According to r2SCAN ΔSCF on r2SCAN+rVV10 geometries, an N atom (in C11H24HfN3, which has no bond to the surface; bonded to H, 2 C and Hf) of reacted HfCp(NMe2)3 (turned into C11H24HfN3 (with H from the slab, with no bond to the surface)) on H_fcc/Ru(0001) at θ_H = 1 (coverage 0.99 per nm²) (remark: not checked against measurements; other products may be lower; the hole is probably overscreened in this small cell; a charge-transfer final state, so the main line may lie higher) has a N 1s core-level shift (CLS) referenced to N with 2 C and one Hf as bonded neighbors in the free CpHf(NMe2)3 molecule, corrected by adding the work function of the adsorbate-free surface of 2.97 eV and a final-state (screening) part of the N 1s shift (relative to N bonded to 2 C and Hf in gaseous HfCp(NMe2)3, after adding the adsorbate-free surface's work function) of -1.24 eV. According to r2SCAN with spin–orbit coupling + Boltzmann transport with a constant mean free path, Nb5Se4 in I4/m (r2SCAN structure) (remark: the same calculation in r2SCAN missed its lab check) has an effective carrier density derived from the magnitude of the averaged Hall coefficient at 295 K of 2.13 ×10²² cm⁻³ and a μ_H/λ at 295 K (mean free path λ in nm) of 1.37 cm2/V·s. According to r2SCAN ΔSCF on r2SCAN+rVV10 geometries, a C atom (bonded to 3 H and C; one of 2 alike) of intact adsorbed iPrOH on clean CoSi2(111) surface with Si–Co–Si trilayer termination (coverage 0.91 per nm²) (remark: not checked against measurements; the hole is probably overscreened in this small cell) has a core-level C 1s binding-energy shift (relative to C bonded to 3 H and C in gaseous iPrOH, after adding the adsorbate-free surface's work function) of 0.21 eV and a final-state (screening) part of the C 1s shift (relative to C bonded to 3 H and C in gaseous iPrOH, after adding the adsorbate-free surface's work function) of -1.61 eV. According to harmonic transition-state theory on RPBE//rev-vdW-DF2, the surface reaction SiH2F2_ads → SiH2F_ads + F_ads on C54-type TiSi2(131) terminated by both Si and Ti atoms (axis convention a < b < c) has a log10(k_1/s⁻¹), forward step, T = 200 °C of 10.5, a log10(k_1/s⁻¹), forward step, T = 300 °C of 10.9, a log10(k_1/s⁻¹), forward step, T = 400 °C of 11.1, a log10 of the site-normalized backward rate constant in s⁻¹ at unit coverages, 300 °C of 1.5 and a log10 γ at 300 °C, γ = reaction probability per gas-surface collision of -1.3. According to HSE06 on r2SCAN geometries, a Zn atom (bonded to 4 O; 3.74 Å from the defect) at interstitial H (charge +1; as a hydroxyl; nearest metals Zn at 2.5 Å, Zn at 2.7 Å, Zn at 2.8 Å, Ga at 2.8 Å and Ga at 3.1 Å) in Ga-Zn-O in the amorphous phase (Ga:Zn at. ratio 1:2) (remark: such values missed their lab check; a learned potential made the glass; includes a lasting rearrangement of the glass) has a zinc-67 quadrupolar coupling C_Q of 22.9 MHz. According to r2SCAN with HSE06 band edges, Bi on Si's site in GeSi3 in P-4m2 (an ordered alloy, on the 2g site with 2 Si + 2 Ge neighbours at a mean 2.38 Å, with the pure elements as reservoirs) (remark: not checked against measurements) has a ΔH_f (E_F = E_VBM + E_g/2) of 1.28 eV and a favored charge state for the Fermi level at the gap center of 1 e. At the PBEsol ΔSCF on r2SCAN+rVV10 geometries level, an O atom (bonded to C) of intact adsorbed CO on hydroxylated monoclinic HfO2(-111) surface (2.3 terminal OH/nm², 2.3 bridging OH/nm²) (coverage 0.76 per nm²) (remark: not checked against measurements; less sure, as electrons probably drifted into a level that the hole pulls down) shows an O 1s core-level shift with respect to C-bound O in gaseous CO of -2.42 eV. At the transition-state theory on r2SCAN+rVV10 level, the reaction O-H* + SiMe3Cl → O-SiMe3* + HCl (SiMe3Cl = chlorotrimethylsilane) on amorphous Al2O3 surface with an OH density of 7.2 nm⁻² (1.11 nm² cell, gas at 10 Pa) (remark: this method missed its lab check on sticking probabilities; a lower path may exist; one patch of a glass that a learned potential made; other bonds change too; the slab has a lower form) shows an Arrhenius activation energy of the reaction from the adsorbed state at 250 °C of 0.42 eV, a log10 of the prefactor of the reaction from the adsorbed state in s⁻¹ at 250 °C of 10.9, a log10 of the rate constant from the adsorbed state in s⁻¹ at 250 °C of 6.9, a common logarithm of the rate coefficient for the reverse process (per second) at 250 °C of 6.5 and a log10 of the reactive uptake coefficient at 250 °C of -3.9.